* Ba2Si3O8 (P21/c): DFT (r2SCAN) r2SCAN gap without the coupling 5.22 eV
* thallium cerium nickel selenide (TlCeNiSe3) (P2_1/m, no. 11): r2SCAN+rVV10 electrons per atom (filled shells, Ni 3d) 8.6, band centre from the Fermi level (filled shells, Ni 3d) -2.30 eV, electrons per atom (filled shells, Se 4p) 4.5, band centre from the Fermi level (filled shells, Se 4p) -2.73 eV